Simulation summary

LuYO2(O2) (space group Cm) by an estimate of Ce³⁺'s light (r2SCAN+U ΔSCF and a learned potential's force constants) → estimated Ce³⁺ Stokes shift 0.44 eV, estimated FWHM of each of the two Ce³⁺ emission bands at room temperature 305 meV